DFT results

Formula & Method & Remark & Mo-C distance in the transition state (breaking bond) [Å] & Magnitude of the transition state's imaginary frequency (rigid slab) [cm-1] & Net Bader charge on the adsorbate in the transition state [e] & Zero-point correction to the forward barrier [eV] \\
\hline
Mo(cyclo-C(CHCH$_{3}$)CHCHCHCH)* → Mo* + cyclo-C(CHCH$_{3}$)CHCHCHCH* on Mo(110) & rev-vdW-DF2 & the barrier may be far too high, as the path may not begin at the reactant's lowest pose & 2.71 & 22 & -1.12 & 0.03 \\